First-principles data

Task: estimate the DFT-PBEsol result for Ag5Pd (Cmmm, No. 65) (remark: without LO-TO splitting).
Answer: maximum zone-center phonon frequency (no LO-TO splitting) 187 cm⁻¹